According to AM05, monoclinic GeSi4Sn5 (space group Cm) (remark: doubtful: it includes the strain energy of another functional's geometry) has an enthalpy of mixing ΔH_mix from the Cm end members SnGe and SnSi of 7.914 meV/atom.